Simulation summary

## hydroxylated m-ZrO2(-111) at a bridging OH coverage of 4.5 nm⁻², O atom (in C9H17N2O3Zr; bonded to H and O; accepting an H bond from O, donating an H bond to O) of the adsorbed product of the step O-Zr(C5H5)(NMe2)2* + O3 → O-Zr(C5H5)(NMe2)(NMeCH2-OOOH)* (earlier: ZrCp(NMe2)3 binds at O-H and loses NMe2 as HNMe2), adsorption density 0.75 nm⁻²
PBEsol ΔSCF on r²SCAN+rVV10 geometries results
remark: not checked against measurements; the product may have lower forms; less sure, as electrons probably drifted into a level that the hole pulls down
core-level O 1s binding-energy shift (relative to O bonded to O in gaseous O3): -3.41 eV